Calculated properties

The (001) facet of tetragonal PbWO4 (12.3 Å film) was studied in GGA-PBEsol (remark: doubtful: it includes the strain energy of another functional's geometry), where its γ_surf equals 0.36 J/m^2.